DFT results

Compound; Space group; Method; Formation energy [eV atom⁻¹]
Ba2SiSe4; P21/m; r2SCAN+rVV10; -1.72